First-principles data

Sc2Pd2Ge3 [Cmcm] by DFT (r2SCAN) → average imaginary part of the interband relative permittivity (800–2500 nm) 25